First-principles data

According to rev-vdW-DF2, solid Al(C16H27N2)(Me)2 (C16H27N2 has SMILES CC(C)(C)C[N-]c1ccccc1NCC(C)(C)C) (molecular solid, space group: P-1, formula units per primitive cell: 2) has a d_avg(Al–N) of 1.960 Å, a d_avg(Al–C) of 1.977 Å, an intermolecular d_min(C···H) of 2.62 Å, a smallest intermolecular H–H separation of 2.23 Å and a smallest intermolecular C–C separation of 3.61 Å.
At the rev-vdW-DF2 level, solid Al(C7H11N2)(Me)2 (C7H11N2 has SMILES CN(C)Cc1ccc[n-]1) (molecular crystal, space group P21/c, 4 formula units per primitive cell) shows a d_avg(Al–N) of 1.973 Å, a d_avg(Al–C) of 1.976 Å, an intermolecular d_min(C···H) of 2.66 Å, a smallest intermolecular C–C separation of 3.34 Å, a smallest intermolecular H–H separation of 2.20 Å and an intermolecular d_min(Al···C) of 3.95 Å.